DFT results

GGA-PBEsol run on D022 VAl3 (I4/mmm), Ta substituting for V, 20% Ta finished: density of states within about 0.4 eV of the Fermi energy = 0.273 states/eV per atom